Computed values

Calculations on 1T-TiSe2 with LDA+SOC yield a density of states within about 0.2 eV of the Fermi energy of 0.345 states/eV per atom and a mean magnitude of the group velocity on the Fermi surface of 3.534 10⁵ m/s.
With WC, we obtain for Sn3SeTe2 (I4/mmm) (on the lattice of Ge3SeTe2) a density of states within about 0.2 eV of the Fermi energy of 0.145 states/eV per atom.
Calculations on intermetallic CrCo4Ga3 (P4/mmm, no. 123) with DFT-r2SCAN yield a density of states within about 0.2 eV of the Fermi energy of 0.398 states/eV per atom, a spin polarisation near the Fermi level of 54.88 % and a maximum local spin moment of 1.793 μB.
With DFT-r2SCAN, we obtain for Pt3Ni3Ge4 (platinum nickel germanide) (Cm, no. 8) (P = 2.5 GPa) a density of states within about 0.2 eV of the Fermi energy of 0.412 states/eV per atom.